* Sr2C3 (Fdd2): HSE06 ε_inf 5.87, refractive index 2.42, birefringence δ 0.492, normal-incidence reflectance below the band gap 0.173, electronic polarizability 13.9 Å³ per formula unit